DFT results

Calculations on CO2 adsorbed on fluorinated wurtzite ZnO(10-10), with 11.9 F per nm² (coverage 0.75 per nm², intact) with r2SCAN+rVV10 (remark: the surface is metastable, as it has a lower form) yield a surface deformation energy of 0.10 eV, a ΔE_def of the adsorbate of 0.01 eV, an interaction term of the adsorption energy, with adsorbate and surface in their deformed geometries of -0.50 eV, a dispersion component of the adsorption energy from the nonlocal correlation functional of -0.18 eV, a ΔZPE of adsorption of 0.02 eV and a highest harmonic ν̃ of the adsorbate of 2409 cm⁻¹.

Calculations on the aqueous conversion of [Hf(C2O4)3(H2O)2]²⁻ (square antiprismatic, singlet, ligand bound by 6 carboxyl O) to [Hf(C2O4)3(H2O)]²⁻ (capped octahedral, singlet, ligand bound by 6 carboxyl O) (balanced by liquid water; ligand, in any protonation state: oxalate) with r2SCAN-D4/SMD//B3LYP-D4 with no outer waters (remark: not checked against measurements) yield a standard Gibbs energy difference (products − reactants) at 25 °C of 10.6 kJ mol⁻¹.

With transition-state theory on r2SCAN+rVV10, we obtain for the reaction Si-O + HBr → Si-Br + H-O of one molecule with one Si-O bond in Hf₂Si₂O₅N₂ (amorphous) (at one Si–O–Si linkage of 176°, 1.61 Å breaking bond selected for a low-energy saddle point, target Si bonded to 3 O and 1 N, leaving O to 2 Si) (remark: not checked against measurements; a learned potential made the glass; other bonds change too; may be several orders of magnitude too high; the search is unsure in glasses with a metal; includes the molecule's move from another atom, where it may react more easily; the attacked bond doesn't fully break; no tunnelling or back reaction) a common logarithm of the rate constant in s⁻¹ at T = 25 °C, given a molecule neighboring the bond of 2.9.

Calculations on the complex formed by boron on the gallium site and manganese on the gallium site in gallium nitride (q = -1, S = 5/2, approximately C1 symmetry) with DD-PBE0 on HSE06 geometries yield an integrated spin density summed over all B sites of 0.01 electrons, an integrated spin density summed over all Ga sites of 0.11 electrons, an integrated spin density summed over all Mn sites of 4.54 electrons and an integrated spin density summed over all N sites of 0.34 electrons.

With r2SCAN+rVV10, we obtain for polar orthorhombic (Pca21) HfO₂ with Ca on 6.25% of the cation sites and compensating vacancies on 3.12% of the O sites ((111) film, -2% biaxial strain, one Hf₃₀Ca₂O₆₂ SQS, lowest-barrier unconstrained switching path found, 32 f.u.) a cell volume per cation at the saddle point of 33.04 Å^3 and a theoretical E_gap (at the transition state) of 4.29 eV.

With r2SCAN meta-GGA, we obtain for an O vacancy with one H 2.7 Å away (charge 0; as H on metal; the missing O was bonded to 3 In; the metals nearest to the vacant site are In at 1.7 Å, Zn at 2.4 Å, In at 2.5 Å, Zn at 2.5 Å and Zn at 3.2 Å) in amorphous In-Zn-O with In:Zn = 2:1 (remark: not checked against measurements; a learned potential made the glass; the structure isn't a minimum in HSE06; it may ionize in a larger cell; this form is never the stable one in HSE06) an In, Ga and H hyperfine-induced ESR width (SD of the full spectrum about its centre) of 346.0 mT, a standard deviation σ of the entire In, Ga and H hyperfine pattern in ESR after removing the nucleus with the largest contribution of 16.2 mT and a spin PR (fraction of the ~170-atom supercell) of 0.040.

Calculations on an O atom (bonded to 2 In and 1 Ga at 1.85 to 2.15 Å) in a-InGaZnO (In:Ga:Zn = 3:2:1) (pristine, quenched model 7) with HSE06 on r2SCAN geometries (remark: such values missed their lab check; a learned potential made the glass) yield a C_Q(¹⁷O) of 5.93 MHz.

Calculations on a Ga vacancy with added H near the interface of amorphous SiO2 on β-Ga2O3(-201) (β-Ga₂O₃, d = 2.5 Å from interface 1) with TASK (remark: one site in one model; a metastable level in HSE06; includes a wider rearrangement of the stack; the same calculation in HSE06 missed its lab check) yield a defect transition energy (0/-1) measured upward from the top of the β-Ga₂O₃ valence band of 1.31 eV.

Calculations on the complex formed by scandium on the zirconium site and an oxygen vacancy in monoclinic zirconia (P2₁/c, monoclinic) (charge 0, spin 1/2, on the O site with 3 Zr at a mean 2.09 Å, about C1 symmetry, nucleus: Zr with 7 O at 2.06 to 2.27 Å, 3.4 Å from the atom with the most spin) with HSE06 hybrid DFT yield an integrated spin magnetization in the atom's Voronoi volume of 0.007 electrons, a s contribution to the site's PAW-sphere spin magnetisation of 0.002 electrons and a d contribution to the site's PAW-sphere spin magnetisation of 0.005 electrons.

Calculations on the reaction B-N + HBr → B-Br + H-N of one molecule with one B-N bond in SiBCN (amorphous, 8 at% H, model formula Si₂₈B₂₄N₅₄C₈H₁₀) (for one 1.44 Å bond taken as typical, between an attacked B with 2 N and 1 C nearest neighbours and a leaving N with 2 B and 1 Si at 98° and 129° to the bond) with r2SCAN+rVV10 (remark: the glass is a bond-switching model; this glass's gap and easiest reactions may be those of defects) yield a theoretical Γ-point band gap of the cell before the molecule is introduced of 2.25 eV and a theoretical reactant-state energy gap of the cell at the Gamma point (molecule alongside) of 2.79 eV.

Calculations on the reaction CO* → C* + O* on Ru/Si-terminated CsCl-type RuSi(110) precovered with 14.4 Si per nm² (A = 0.97 nm²) with RPBE//rev-vdW-DF2 (remark: not checked against measurements; an adsorbed state may be short-lived; the surface itself rearranges) yield a ΔrE for separately adsorbed species of -1.71 eV.

Calculations on an S atom (bonded to 3 O and C) of intact adsorbed MeSO3H on clean W(110) surface (coverage = 0.88/nm2) with PBEsol ΔSCF on r2SCAN+rVV10 geometries (remark: its lab check passed, but had no case like this; at best metastable, as a reacted form is lower) yield a BE(S 2p3/2) relative to the Fermi edge with single-line experimental calibration of 168.44 eV.